Computed values

With PET-OMat-S (machine-learned potential), we obtain for Pd2Pt4Ge3 (Amm2) a bulk modulus of 170 GPa. With PBE+D3(BJ), we obtain for a two-dimensional crystal of trigonal WSSe (P-3m1) (layer count 2) a direction-averaged hole mass mh (harmonic mean) of 0.730 mₑ. With r2SCAN+rVV10, we obtain for a neutral manganese vacancy (VMn) in rhombohedral Ti2NiMnO6 (R3) (40 atoms/cell) a total spin magnetic moment of the cell of 5 μ_B and a largest on-site spin moment of 3.826 μ_B. Calculations on the (010) surface plane of FeB-type HfSi (film thickness 3.8 Å) with PET-OMAD-S (machine-learned potential) yield a γ_surf of 2.08 J/m². With r2SCAN, we obtain for a substitutional phosphorus impurity at the tellurium site (PTe) (next to 3 W) in hexagonal WNbTe4 (P-6m2) (on 1 of 16 sublattice sites) (remark: doubtful: it includes the strain energy of another functional's geometry) a substitution energy of 0.41 eV. With PBE, we obtain for the (0001) surface plane of 4H-Ge (P6_3/mmc) (13.1-Å-thick slab passivated with hydrogen) an ionization energy of 4.21 eV. Calculations on a substitutional iron impurity at the aluminum site (FeAl) in hexagonal AlTa3C2 (P6_3/mmc) (25% Fe doping) with optB86b-vdW yield an electronic DOS in a window of about ±0.4 eV centered on the Fermi energy of 0.321 states/eV per atom, a spin polarization near EF of 1.09 %, a total spin magnetic moment of the cell of 1.615 μ_B and a largest on-site spin moment of 1.631 μ_B. With PBEsol, we obtain for tetragonal Ti2C (I4_1/amd) an electronic DOS in a window of about ±0.4 eV centered on the Fermi energy of 0.738 states/eV per atom. When bulk CdS (sphalerite, F-43m) is measured, the band gap is 2.4 eV. With PBE0@PBE, we obtain for the (110) surface plane of hawleyite (CdS) (film thickness 10.4 Å) a theoretical bandgap energy of 3.22 eV. Calculations on a neutral silicon-on-germanium antisite (SiGe) in tetragonal GeSiO4 (I4_1md) (48-atom host supercell, chemical potentials taken from the elemental phases) with revPBE (remark: doubtful: it includes the strain energy of another functional's geometry) yield a defect formation energy of -3.06 eV. With RPBE, we obtain for HfTi4N5 (Immm) a volume per atom of 10.3 Å³ per atom. With PBE, we obtain for the (010) surface plane of orthorhombic MoTi (Cmmm) (film thickness 11.7 Å) a mean NN distance of 2.677 Å, a height difference between the highest and lowest nuclei in the film of 9.329 Å and a shortest interatomic distance d_min of 2.674 Å. Calculations on a substitutional boron impurity at the nitrogen site (BN) (next to 2 Hf and 4 Zr) in tetragonal ZrHfN2 (P4/mmm) (on 1 of 16 sublattice sites) with WC (remark: doubtful: it includes the strain energy of another functional's geometry) yield a substitution energy of 2.67 eV. With PBE, we obtain for a substitutional scandium impurity at the yttrium site (ScY) in cubic Y3SiN4Br (P-43m) (on 1 of 12 sublattice sites) an a-axis lattice constant of 5.226 Å, a ⟨d⟩ from the doped site to its 6 NNs of 2.417 Å and a relative change in volume per atom of -1.174 %. Calculations on a neutral silicon vacancy (VSi) (site 2 of 5) in tetragonal SnGeSi14 (P-42m) (32 atoms/cell) with GFN1-xTB (tight binding) yield a theoretical HOMO-LUMO gap of 0.000 eV. With HSEsol, we obtain for a two-dimensional crystal of BiSb3Se2S2Te2 (remark: doubtful: it includes the strain energy of another functional's geometry) a ΔE_mix vs. isostructural 2D BiSb3Se4Te2 and 2D BiSb3S4Te2 of 8.631 meV atom⁻¹. Calculations on Pb substituting for Al (site 1 of 3) in InGa2Al3N6 (P3m1) (1 in 9) with PBEsol yield an a-axis lattice constant of 3.240 Å, a unit-cell parameter c of 15.82 Å, a ⟨d⟩ from the doped site to its 4 NNs of 2.291 Å and a relative change in volume per atom of 3.700 %. With SevenNet-0 (machine-learned potential), we obtain for the (010) surface of AlTaO4 (Pbcn) (16.9 Å film) a γ_surf of 1.13 J/m². Calculations on the (001) surface plane of rock-salt TiC (film thickness 8.6 Å) with PBE yield an electronic DOS in a window of about ±0.2 eV centered on the Fermi energy of 0.155 states/eV per atom. With BLYP, we obtain for the (11-20) surface plane of trigonal YLuO3 (P3m1) (film thickness 7.2 Å) a theoretical minimum vertical band gap of 3.101 eV. Calculations on the (110) surface plane of orthorhombic Si2N2O (Cmc2_1) (film thickness 9.4 Å) with RPBE yield an electron affinity of 2.96 eV. Calculations on the (11-20) surface plane of trigonal Al2PSb (P3m1) (film thickness 6.1 Å) with PBEsol yield a mean NN distance of 2.418 Å, a height difference between the highest and lowest nuclei in the film of 4.891 Å and a shortest interatomic distance d_min of 2.319 Å. Calculations on a substitutional lead impurity at the aluminum site (PbAl) in hexagonal GaAl2B3N3P3 (P-62m) (on 1 of 6 sublattice sites) with vdW-DF-cx (remark: doubtful: it includes the strain energy of another functional's geometry) yield a substitution energy of 4.37 eV. With PBEsol, we obtain for a neutral lithium-on-vanadium antisite (Li_V) in orthorhombic AlVLi2O4 (Pmmn) (32 atoms/cell) a mean outward relaxation of the nearest neighbours around the defect of 0.105 Å and a largest displacement magnitude among host-lattice atoms of 0.201 Å.